DFT results

BiSAt in P21/m was studied in r2SCAN+D3(BJ), where its hole mass (harmonic mean over directions) equals 0.837 m_e.
BaTaBiO6 in P312 was studied in PBEsol, where its hole mass (harmonic mean over directions) equals 2.072 m_e, its shear modulus (Hill average) equals 32.04 GPa, its Young's modulus (Hill average) equals 84.88 GPa, its elastic constant C11 equals 176.0 GPa and its elastic constant C12 equals 98.97 GPa.
Cs4TlBr5 in I4 was studied in r²SCAN (remark: doubtful), where its hole mass (harmonic mean over directions) equals 2.268 m_e.
Sr2YAgSe4 in P2/m was studied in MS0, where its hole mass (harmonic mean over directions) equals 0.542 m_e.